According to r²SCAN+rVV10, RuO$_4$ on Ge(100)-(2×1) with each dimer atom capped by a single H (coverage 0.78 per nm², intact) (remark: the gap nearly closes, so it's sensitive to the cell and method; at best metastable, as a reacted form is lower in r2SCAN+rVV10) has a shortest nonbonded Ru···Ge distance between adsorbate Ru and surface Ge of 3.81 Å and a maximum adsorption-induced Ru–O bond length change of 0.022 Å.